CuGeAsTe (I212121) by HSE06 hybrid DFT => computed energy band gap 0.47 eV
Ag2Pd15La2 (R-3m) by r2SCAN meta-GGA => density 10.53 g/cm^3, signed distance to the hull of all other phases (positive above) 15 meV atom⁻¹, cohesive energy (E_coh) 4.33 eV/atom, density of states at the Fermi energy 0.99 per eV per atom